We ran scalar-relativistic MP2 on a free pair of neutral tin and lutetium atoms (lowest electronic state found, relative to the separated-atom limit) (remark: not checked against measurements) and found that its interaction energy at a separation of 1.1 Å is 172.5 eV, its interaction energy at a separation of 1.2 Å is 114.2 eV, its interaction energy at a separation of 1.3 Å is 75.78 eV, its interaction energy at a separation of 1.4 Å is 50.21 eV, its interaction energy at a separation of 1.5 Å is 33.18 eV and its interaction energy at a separation of 1.6 Å is 21.82 eV.